Simulation summary

* tetragonal K₂MnH₅ [P4/mmm]: DFT-r2SCAN electron effective mass 1.30 electron masses
* orthorhombic BaY₂S₄ [Pnma]: r²SCAN+rVV10 electron effective mass 0.54 electron masses
* tetragonal K₂MgSnO₄ [I-4]: DFT-r2SCAN electron effective mass 0.45 electron masses
* triclinic Y₁₂SnSi₄S₂₈ [P1]: DFT-r2SCAN electron effective mass 3.40 electron masses
* triclinic CsYCuBr₆ [P1]: r²SCAN+rVV10 electron effective mass 6.50 electron masses
* monoclinic Na₂Re₃S₆ [C2/c]: DFT-r2SCAN electron effective mass 2.30 electron masses
* Fr2NaEuBr6 [Fm-3m]: r²SCAN+rVV10 electron effective mass 20.00 electron masses
* monoclinic RbLiSnSe₂ [C2/m]: r²SCAN+rVV10 electron effective mass 0.40 electron masses